Computed values

Crystal, Space group, Case, Method, Remark, Result
an isolated pair of neutral Xe and Hg atoms, -, "lowest electronic state found, relative to the separate atoms", scalar-relativistic CCSD(T), not checked against measurements, interaction potential at an internuclear distance of 1.1 Å 242.5 eV; interaction potential at an internuclear distance of 1.2 Å 158.4 eV; interaction potential at an internuclear distance of 1.3 Å 105.3 eV; interaction potential at an internuclear distance of 1.4 Å 71.21 eV; interaction potential at an internuclear distance of 1.5 Å 48.88 eV; interaction potential at an internuclear distance of 1.6 Å 34.00 eV
amorphous 10:1:1 indium-gallium-zinc oxide, -, "O atom (bonded to 4 In; 3.26 Å from the defect) at an O vacancy (charge 0; the missing O was bonded to 4 In; nearest metals In at 1.9 Å, In at 2.1 Å, In at 2.3 Å, In at 2.3 Å and In at 3.4 Å)", r2SCAN, such values missed their lab check; a learned potential made the glass, ¹⁷O QCC (C_Q) 1.51 MHz; electric field gradient asymmetry parameter 0.36
amorphous 1:3:2 indium-gallium-zinc oxide, -, "O atom (bonded to 2 Ga and 1 Zn; 3.49 Å from the defect) at interstitial H (charge -1; as H on metal; nearest metals Zn at 1.7 Å, Zn at 1.7 Å, Ga at 2.8 Å, Ga at 3.0 Å and Ga at 3.4 Å)", r2SCAN, "not checked against measurements; a learned potential made the glass; usually not the lowest form at this charge; without the cell's charged background, about 0.2 eV higher per unit of positive charge; with the core hole its sign may differ", initial-state chemical shift of the O 1s binding energy from its mean in the defect-free film 0.07 eV; defect-induced initial-state shift in the O 1s binding energy of the same atom 0.07 eV
ordered Hf0.5Zr0.5O2, Pc, "silicon–oxygen complex (Si_Hf–O_i), polar orthorhombic phase, Hf and Zr in alternate (001) planes, charge +2, on the O site with 2 Hf at 2.13 to 2.25 Å and 2 Zr at 2.13 to 2.26 Å, atom: O with 1 O at 1.47 Å, 1 Si at 1.74 Å, 1 Zr at 2.44 Å and 1 Hf at 2.89 Å, part of the defect", r2SCAN, -, QTAIM atomic charge of O in the ground state -0.82 e
"interstitial H near the SiO2/Si0.75Ge0.25(110) interface, with Si0.75Ge0.25 strained to match Si", -, "0.1 Å into the Si0.75Ge0.25 from interface 2, 2 Si neighbours at charge +1, 1 Si at charge -1", TASK, one site in one model; its depth differs with its charge; the same calculation in HSE06 missed its lab check, effective Hubbard correlation energy U of the defect at charge 0 -0.39 eV
bare C54-TiSi2(001) versus amorphous SiO2 with 4.1 OH per nm², -, "initial uptake of tricarbonyl(trimethylenemethane)ruthenium after the inhibitor trimethoxy(propyl)silane (100 Pa; a full layer wherever it stays), precursor at 10 Pa", transition-state theory on r2SCAN+rVV10 (no better than guessing on published processes), "this method missed its lab check on sticking probabilities; first steps on ideal surfaces, not a film's selectivity; one patch of a glass that a learned potential made; the limits are for a further step that takes 1 s or no time; the reference surface relaxed to a lower form; the slab has a lower form; this approach missed its lab check on selectivity; uptake on TiSi2(001) is rough", "lower-bound log₁₀ uptake-rate ratio, TiSi2(001)/SiO2, at 150 °C 4.1; lower-bound log₁₀ uptake-rate ratio, TiSi2(001)/SiO2, at 250 °C 7.3; lower-bound log₁₀ uptake-rate ratio, TiSi2(001)/SiO2, at 350 °C 7.0; upper limit of log10 of the uptake rate on TiSi2(001) over that on SiO2 at 150 °C 7.0; upper limit of log10 of the uptake rate on TiSi2(001) over that on SiO2 at 250 °C 8.8; upper limit of log10 of the uptake rate on TiSi2(001) over that on SiO2 at 350 °C 10.3"
polar orthorhombic zirconium dioxide, -, tantalum interstitial defect (Ta_i), DD-RSH-CAM, this charge state isn't settled, d_NN(Ta–O) at q = +5 1.89 Å; d_NN(Ta–O) at q = +4 1.92 Å; d_NN(Ta–O) at q = +1 2.09 Å
Ir_2 cluster adsorbed on a freestanding MoS2 monolayer with a top-side S vacancy concentration of 1/16, -, "lowest-energy structure found, unreacted with the surface", PBEsol, the same calculation in r2SCAN+rVV10 missed its lab check, energy per atom relative to the bulk metal 2.40 eV; E_b/n relative to isolated gas-phase atoms (positive = bound) 5.97 eV
gaseous Zn(OH)(Me-amd)⁻, -, "doublet, anion of: (N,N'-dimethylacetamidinato)(hydroxo)zinc", ωB97X-D3(BJ), the ion is at best metastable, ZPVE 3.871 eV
Ir(111) surface with a 1/4 ML (2×2) oxygen overlayer in fcc hollow sites, -, "O atom (bonded to H and C, and to Ir of the surface) of intact adsorbed hexafluoroacetylacetone (enol), surface coverage 0.98 nm⁻²", PBEsol ΔSCF on r2SCAN+rVV10 geometries, "its lab check passed, but had no case like this; a bond of the surface opens", O 1s XPS peak position on a Fermi-referenced binding-energy scale calibrated with one measured line 532.70 eV
amorphous HfO2 with 6.7 OH per nm², -, "reaction Hf(NMe2)4 → Hf(NMe2)3* + NMe2* (Hf(NMe2)4 = tetrakis(dimethylamido)hafnium), 1.19 nm² cell, gas at 10 Pa", transition-state theory on ωB97M-V//r2SCAN+rVV10, "r2SCAN+rVV10 missed its lab check on sticking probabilities; crowded by its periodic images; includes a rearrangement of the surface; one patch of a glass that a learned potential made; the product can fall back, so it assumes a further step that takes 1 s; with estimated vibrations", "log10 of the site-normalised net rate (s⁻¹) at 150 °C, parallel reactions not considered -11.0; log10 of the site-normalised net rate (s⁻¹) at 250 °C, parallel reactions not considered -9.1; log10 of the site-normalised net rate (s⁻¹) at 350 °C, parallel reactions not considered -10.3; log10 of the site-normalised net rate (s⁻¹) at 450 °C, parallel reactions not considered -11.7"
the gas-phase reaction As(NMe2)3 + NH3 → As(NH2)(NMe2)2 + HNMe2, -, -, transition-state theory on ωB97M(2)//PBE0-D3(BJ), not checked against measurements; the barrier from the reactants' complex may be much higher, common logarithm of the pseudo-unimolecular rate constant in s⁻¹ at 200 °C with the co-reactant at 100 Pa -13.2; common logarithm of the pseudo-unimolecular rate constant in s⁻¹ at 300 °C with the co-reactant at 100 Pa -10.5; common logarithm of the pseudo-unimolecular rate constant in s⁻¹ at 400 °C with the co-reactant at 100 Pa -8.6
the gas-phase ion-pair formation e⁻ + Ir(CO)(NO) → Ir(CO)⁺ + NO⁻ + e⁻, -, -, CCSD(T)//ωB97X-D3(BJ), not checked against measurements; some of this molecule's thresholds have a large triples correction, thermochemical threshold E_th(0 K) 11.28 eV
w-aluminum nitride, -, "yttrium at the aluminum position (Y_Al), uncharged defects at 1E20/cm3, mean over crystal directions", r2SCAN + T-matrix and Boltzmann transport, this method missed its lab check, κ_L at 200 K 185 W/m-K; κ_L at 400 K 107 W/m-K; κ_L at 600 K 76.5 W/m-K
HF2⁻ attack on the germanium model cluster GeH(GeH3)2-H in water with cleavage of the Ge–H bond, -, "no further explicit waters, etchant at 1 mol/L, direct path with no adduct", ωB97M-V/C-PCM//B3LYP-D4, "this method missed its lab check; with so few waters the separated reactants lie too high, so the etchant seems too reactive; ωB97M-V's barriers for Ge and SiGe are far above those from measured etch rates", largest free energy barrier at 25 °C measured from the reactants or any preceding minimum 125.6 kJ/mol; common logarithm of the transition-state theory (TST) rate per bond per second in 1 molar etchant at 25 °C -9.2
gas-phase dissociative ionization e⁻ + Nb(NtBu)(OH) → Nb(NtBu) + OH⁺ + 2 e⁻, -, -, PBE0-D3(BJ)//ωB97X-D3(BJ), not checked against measurements; a ground state's spin is unsure, thermochemical threshold E_th(0 K) 17.59 eV
non-polar orthorhombic (Pbcn) Hf0.5Zr0.5O2 with Al on 6.25% of the cation sites and Ta on 6.25% of the cation sites, -, "stress-free, one quasi-random Hf14Zr14Al2Ta2O64 cell", r2SCAN+rVV10, not checked against measurements, smallest of the three pseudocubic lattice parameters 4.917 Å; second-longest pseudocubic lattice parameter 5.155 Å; maximum pseudocubic lattice parameter 5.624 Å
amorphous form of Ga2O3, -, "O atom (bonded to 3 Ga; 2.31 Å from the defect) at interstitial H (charge -1; as H on metal; nearest metals Ga at 1.6 Å, Ga at 1.9 Å, Ga at 2.8 Å, Ga at 2.9 Å and Ga at 2.9 Å)", LAK on r2SCAN geometries, such values missed their lab check; a learned potential made the glass; usually not the lowest form at this charge, ¹⁷O QCC (C_Q) 4.36 MHz
alpha-quartz silica, P3_221, "carbon–hydrogen complex (C_Si–H_i), charge 0, spin 1/2, about C1 symmetry, nucleus: H with 1 O at 0.96 Å, part of the defect, 2.52 Å from the atom with the most spin", HSE06, this charge is never the stable one, ¹H isotropic hyperfine coupling constant -0.15 MHz; electron–nuclear dipolar coupling A_dip of ¹H (A∥ = A_iso + 2A_dip) 2.68 MHz; spin-up minus spin-down electron count in the atom's Voronoi cell 0.005 electrons
organosilicate glass (SiCOH) with CH3/Si = 1 (Si22C22O33H66 model), -, "one CO2 molecule, static structure, most stable location in one simulation box, center-to-nearest-atom distance in undisturbed glass: 2.42 Å, shortest contact: O···H 2.48 Å", r2SCAN+rVV10, the glass is a bond-switching model, maximum guest harmonic frequency in the frozen-host approximation 2410 cm^-1; 2nd highest harmonic eigenfrequency of the guest with the glass immobilised 1360 cm^-1; 3rd largest harmonic wavenumber of the guest species with the host immobilized 640 cm^-1; 4th largest harmonic wavenumber of the guest species with the host immobilized 630 cm^-1; 5th largest harmonic wavenumber of the guest species with the host immobilized 120 cm^-1; 6th largest harmonic wavenumber of the guest species with the host immobilized 90 cm^-1
gaseous SnH3(vinyl), -, name: trihydrido(vinyl)tin, r2SCAN-D4//ωB97X-D3(BJ), not checked against measurements; the ion is at best metastable, adiabatic electron affinity EA_ad -0.27 eV; vertical detachment energy of the anion 0.97 eV
clean (100) surface of TiN, -, "surface Ti atom (bonded to 5 N, and to N of the adsorbate; 0.1 Å below the adsorbate-free surface's top heavy atom) beside intact adsorbed NH3, surface coverage 0.86 nm⁻²", r2SCAN on r2SCAN+rVV10 geometries, -, "atoms-in-molecules (AIM) charge on Ti in the ground state 1.87 e; Bader atomic charge q(Ti) in the core-hole final state, hole charge counted 1.49 e"
amorphous 2:1:1 indium-gallium-zinc oxide, -, "O atom (bonded to 2 In and 1 Zn; 2.65 Å from the defect) at an O vacancy holding one H (charge -1; as H on metal; the missing O was bonded to 2 In and 1 Ga; nearest metals In at 1.9 Å, Ga at 2.1 Å, In at 2.3 Å, Zn at 2.7 Å and Zn at 3.2 Å)", LAK on r2SCAN geometries, "such values missed their lab check; a learned potential made the glass; it may ionize in a larger cell; metals trap two of the electrons, and in HSE06 such forms are almost never as stable as charge +1", ¹⁷O QCC (C_Q) 4.46 MHz
aqueous-phase HF attack cleaving the Zr–N linkage of the Zr(OH)3-NHZr(OH)3 cluster representing an oxidized zirconium nitride surface, -, "3 additional explicit H₂O, etchant at 1 mol L⁻¹, path starting with binding of the new group at the metal center", r2SCAN-D4/SMD//B3LYP-D4, "this method missed its lab check; rough, as its top isn't a saddle; the metal has fewer neighbors than in many solids, so may react far more easily than its film; the metal may hold too few waters; ωB97M-V's barriers on metals are below measured ones; forms with a further bridge, which can be much lower, were left out", largest free energy barrier at 25 °C measured from the reactants or any preceding minimum 46.9 kJ/mol; common logarithm of the transition-state theory (TST) rate per bond per second in 1 molar etchant at 25 °C 4.6